DFT results

CH$_4$ on Si-terminated tetragonal MoSi$_2$(112) was studied in rev-vdW-DF2, where its C-H bond length within the adsorbate equals 1.10 Å.
An As vacancy in B3 aluminium arsenide (q = +1) was studied in r²SCAN (remark: such values missed their lab check, which had only other elements), where its initial-state Al 2p binding-energy shift from the perfect crystal (mean over 4 atoms 2.4 Å from the defect's centre) equals 0.81 eV.